First-principles data

Q: What does (RPA+rSE)@PBEsol//r2SCAN+rVV10 give for the reaction O(surface) + 2 HCl(g) → 2 Cl(surface) + H2O(g) on initially clean α-Al$_{2}$O$_{3}$(0001) after 1:2 replacement of oxygen by chlorine (7.3 O nm⁻² replaced) (A = 1.37 nm² per surface cell) (remark: not checked against measurements; a rebuilt layer, which a real surface needn't reach)?
A: The mean energy of reaction for building up this coverage from zero is -0.37 eV.

Task: estimate the r2SCAN-D4//ωB97X-D3(BJ) result for the gas-phase dissociation AlMe(AsH3) → AlMe + AsH3 (remark: not checked against measurements).
Answer: bond strength (BDE, 0 K) 0.10 eV

Task: estimate the DD-r2SCAN result for C incorporated on the O sublattice (C$_{\mathrm{O}}$) in monoclinic Ga$_{2}$O$_{3}$ (ground-state structure at each charge state q) (remark: not checked against measurements).
Answer: Ω$_{rel}$ for q = -1 with E$_{F}$ at the valence-band maximum 6.0 Å³ and Ω$_{rel}$ for q = -1 with E$_{F}$ at the conduction-band minimum -1.2 Å³

Q: What does r2SCAN on HSE06 geometries give for the Sb–C complex (Sb$_{\mathrm{Si}}$–C$_{\mathrm{i}}$) in Si (charge +2, spin 1/2, about Cs symmetry, nucleus: Sb with 4 Si at 2.57 to 2.68 Å, part of the defect, 3.86 Å from the atom with the most spin)?
A: The C$_{Q}$(¹²¹Sb) is -44.4 MHz and the local spin population from Voronoi analysis is 0.000 electrons.

Q: What does transition-state theory with Eckart tunneling on ωB97M-V//ωB97X-D3(BJ) give for the gas-phase reaction Si(CH3)3(OCH3) + cyclo[CH2SiH2CH2SiH2] → Si(CH3)3(CH2SiH2CH2SiH2OCH3) (second reactant: a molecular model of a carbosilane ring of two Si; surface modeled: a low-k organosilicate) (remark: not checked against measurements)?
A: The log10 P$_{rxn}$ (per collision, T = 100 °C, high-pressure limit) is -29.4, the log10 P$_{rxn}$ (per collision, T = 200 °C, high-pressure limit) is -24.6, the log10 P$_{rxn}$ (per collision, T = 300 °C, high-pressure limit) is -21.6 and the log10 P$_{rxn}$ (per collision, T = 400 °C, high-pressure limit) is -19.4.

Q: What does r2SCAN with half a core hole give for an O atom (neighbours Ga at 1.83 Å (which has 4 O), Zn at 1.95 Å (4 O), In at 2.21 Å (6 O), Zn at 2.26 Å (4 O); 2.95 Å from the defect) at an O vacancy (charge 0; the missing O was bonded to 1 In, 1 Ga and 1 Zn; nearest metals Ga at 1.6 Å, Zn at 1.8 Å, In at 2.0 Å, Zn at 3.4 Å and Ga at 3.5 Å) in amorphous In-Ga-Zn oxide (In:Ga:Zn = 1:2:1) (remark: such values missed their lab check; a learned potential made the glass)?
A: The O K-edge absorption onset shift relative to the same atom without the defect is -0.16 eV and the centre-of-gravity shift of the O K-edge absorption spectrum with respect to the same atom in the defect-free cell is -0.07 eV.

Q: What does B2GP-PLYP-D3(BJ)//ωB97X-D3(BJ) give for the gas-phase ion-pair dissociation e⁻ + InCl$_{3}$(PH$_{3}$) → InCl$_{2}$(PH$_{3}$)⁺ + Cl⁻ + e⁻ (remark: not checked against measurements)?
A: The thermochemical threshold at 0 K is 7.35 eV.

Q: What does B2GP-PLYP-D3(BJ)//ωB97X-D3(BJ) give for the gas-phase EI fragmentation pathway GeHI$_{2}$ + e⁻ → GeI$_{2}$ + H⁺ + 2e⁻ (remark: not checked against measurements)?
A: The thermochemical threshold at 0 K is 15.00 eV.

Q: What does r2SCAN meta-GGA give for wurtzite BeO (stress-free) (remark: not checked against measurements)?
A: The ε$_{11}$^S (static, ⊥ c) is 6.71, the static dielectric constant along c at fixed strain is 7.50, the ε$_{∞}$ perpendicular to c is 2.94 and the extraordinary component of the high-frequency dielectric tensor, E ∥ c is 3.00.

Q: What does HSE06 hybrid DFT give for near-interface oxygen vacancy in a-Al$_{2}$O$_{3}$/a-InGaZnO$_{4}$ (z = 2.5 Å into a-InGaZnO$_{4}$ (z = 0 at interface 2), bonding neighbors: 1 Ga, 2 In, 1 Zn) (remark: one site in one model; a metastable level; a nearby site is lower; a lower state of another sort isn't counted; not converged with the cell's size; this method missed its lab check; includes rebonding)?
A: The vertical defect level above the valence band edge of amorphous InGaZnO$_{4}$, charge state +1 to 0 is 2.96 eV, the E$_{rel}$ (q: +1 → 0, after the vertical transition) is 1.74 eV, the vertical defect level above the valence band edge of amorphous InGaZnO$_{4}$, charge state 0 to +1 is 0.62 eV, the E$_{rel}$ (q: 0 → +1, after the vertical transition) is 0.60 eV and the mass-weighted structural difference between the equilibrium geometries in charge states +1 and 0 is 24.2 amu^½ Å.

Task: estimate the LAK on r2SCAN geometries result for an O atom (bonded to 3 In and 1 Zn; 3.82 Å from the defect) at interstitial H (charge -1; as a hydroxyl; nearest metals Zn at 2.1 Å, In at 2.5 Å, In at 2.5 Å, In at 2.6 Å and In at 3.2 Å) in amorphous In-Zn oxide (In:Zn = 5:1) (remark: such values missed their lab check; a learned potential made the glass; it may ionize in a larger cell; metals trap two of the electrons, and in HSE06 such forms are almost never as stable as charge +1).
Answer: ¹⁷O quadrupole coupling constant (C_Q) 3.41 MHz

Q: What does PBEsol + non-self-consistent spin-orbit coupling on rescaled r2SCAN geometries give for a free-standing 0.68 nm thick (110) film of tetragonal WSi$_{2}$ (I4/mmm) (3-atomic-layer slab, ordered H adsorption on the top side at a coverage of 5.6 × 10¹⁴ atoms/cm², conduction along [1$\bar{1}$0] at 300 K) (remark: not checked against measurements)?
A: The width-normalized ballistic conductance at ΔE$_{F}$ = -0.2 eV is 5.34 G₀/nm, the width-normalized ballistic conductance at ΔE$_{F}$ = -0.1 eV is 5.13 G₀/nm, the width-normalized ballistic conductance at ΔE$_{F}$ = +0.1 eV is 3.34 G₀/nm and the width-normalized ballistic conductance at ΔE$_{F}$ = +0.2 eV is 3.65 G₀/nm.